## zinc-blende GaP [F-43m], O on P's site next to O on P's site, charge -2, C1 symmetry
r²SCAN results
remark: the cell may be too small
shortest defect bond length d_O-Ga from a single-k-point calculation in the 64-site supercell: 1.873 Å
mean distance from O to 3 Ga neighbours for the defect's O with the longer distance to its nearest Ga, 64-site cell, one k-point: 1.978 Å
net integrated spin magnetization: 0 Bohr magnetons